Computed values

Crystal	Space group	System	Functional	Result
GaBAs$_{2}$	P3m1	neutral boron-on-arsenic antisite (B$_\text{As}$) (site 2 of 6), 48-atom supercell, elemental reference states	r2SCAN	defect formation enthalpy ΔH$_{f}$ 2.90 eV
Mg-In-Ga compound Mg$_{6}$In$_{8}$Ga	R-3	-	HSE06	density of states within about 0.4 eV of the Fermi energy 0.345 states/eV per atom